First-principles data

Q: What does PBEsol give for Ge3Si3C in Cm (+2% uniaxial strain along [001])?
A: The average volume per atom is 18.2 Å^3/atom.

Task: estimate the r²SCAN result for In8P3As5 in Pm, No. 6 (Pm ordered phase, 46% dissimilar pairs).
Answer: average volume per atom 27.4 Å^3/atom

Q: What does PBE+D3 give for tetragonal K2SnBr6 in P4/mnc, No. 128 (+1.2% (001) biaxial strain)?
A: The average volume per atom is 34.1 Å^3/atom.

Q: What does EAM (force field) give for ZrTaCu2 in P4mm, No. 99?
A: The average volume per atom is 15.4 Å^3/atom.

Q: What does PBEsol give for Mn6GaAl in Cmmm, No. 65?
A: The average volume per atom is 11.9 Å^3/atom.

Task: estimate the PET-OMAD-S+D3(BJ) (machine-learned potential) result for WMoS4 in P-6m2, No. 187 (-3% (0001) biaxial strain).
Answer: average volume per atom 15.6 Å^3/atom

Task: estimate the PET-OMAD-S (machine-learned potential) result for RbSrLaTeO6 in F-43m (-0.8% biaxial strain in the (111) plane) (remark: doubtful: the cells may differ in a second way, such as a distortion that only some of them made, so their differences needn't come from the stated change).
Answer: average volume per atom 16.7 Å^3/atom

Task: estimate the rev-vdW-DF2 result for GeBi2Sb2Te7 in P-3m1.
Answer: average volume per atom 32.5 Å^3/atom